Computed values

[r2SCAN meta-GGA] hR24-WB3, W-site vanadium, 25% V: lattice constant a = 5.178 Å, lattice constant c = 9.284 Å, mean distance from the doped site to its 12 nearest neighbours = 2.296 Å, change in volume per atom = -1.720 %